DFT results

Compound  Space group  Case  Theory  Remark  Result
BaPt2Zn2  I4/mmm  neutral Pt interstitial, 25-atom cell  DFT (PBEsol)  -  density of states within about 0.4 eV of the Fermi energy 0.361 states/eV per atom
GaHgTeI  -  Ga-site Cd in a sheet, 1 out of 9  DFT (r2SCAN)  -  total magnetic moment per cell 1 Bohr magnetons; largest atomic spin magnetic moment 0.152 Bohr magnetons
RhLiNaKH6  F-43m, no. 216  -  RPA@r2SCAN  doubtful: it includes the strain energy of another functional's geometry  ΔE_mix vs. Fm-3m Na2LiRhH6 and Fm-3m K2LiRhH6 15.43 meV atom⁻¹
(100)-oriented Y3GeTe2 surface  Immm, no. 71  d_slab = 6.3 Å  DFT (r2SCAN)  -  workfunction 3.3 eV
HfZr4C2N3  I4mm  Ti substituting for Zr (site 3 of 4), 1 in 20  DFT (r2SCAN)  -  density of states within about 0.4 eV of the Fermi energy 0.258 states/eV per atom
infinite-layer NiLaO2  -  -  HISS  -  density of states within about 0.4 eV of the Fermi energy 0.038 states/eV per atom; spin polarization P close to the Fermi level 64.97 %; largest atomic spin magnetic moment 1.000 Bohr magnetons
SnPb2CaTe2S2  P2/m, no. 10  -  hybrid DFT (HSE06)  doubtful: the cell's symmetry or starting geometry may have kept it from a lower structure  enthalpy of formation -0.8 eV/atom
Zn5HgSe6  R3, no. 146  -  DFT (r2SCAN)  -  a 7.029 angstrom; lattice constant c 20.00 angstrom
NbAuS3  P21/m, no. 11  sheet, 1 layer thick  rVV10  -  enthalpy of formation -0.6 eV/atom
Rh2SrAs2  P21/c, no. 14  -  DFT (PBEsol)  -  enthalpy of formation -0.8 eV/atom
InSbGeTe4  -  In-site Ni in a sheet, 1 out of 4  hybrid DFT (HSE06)  doubtful  workfunction 4.9 eV
(110)-oriented CoFe2 surface  I4/mmm, no. 139  d_slab = 7.9 Å  hybrid DFT (HSE06)  doubtful: the cells may be in different spin or electronic states, so their differences needn't come from the stated change  workfunction 4.7 eV
Al2Pt3Ca  P6/mmm, no. 191  -  PET-OMat-S (machine-learned potential)  -  C44 62.56 GPa; Voigt-Reuss-Hill Poisson ratio ν_VRH 0.265
HfMg14Ca  P-6m2, no. 187  Mg-site Li (next to 2 Ca and 10 Mg), 1 out of 28  DFT (PBEsol)  -  density of states within about 0.4 eV of the Fermi energy 0.560 states/eV per atom
BiPd9Nb2  P4/mmm, no. 123  -  DFT (r2SCAN)  -  density of states within about 0.4 eV of the Fermi energy 0.660 states/eV per atom
ZnHg3Se4  Cm  -  hybrid DFT (HSE06)  -  calculated bandgap energy 0.3 eV